[DFT-r2SCAN] ZnSnSbP (Cc): energy of mixing from ZnSnSb2 and ZnSnP2 in the I-42d structure = 27.10 meV/atom
[PBE0] ordered ZnSnSb0.25P1.75 (P1) (remark: doubtful: it includes the strain energy of another functional's geometry): energy of mixing from ZnSnSb2 and ZnSnP2 in the I-42d structure = 23.32 meV/atom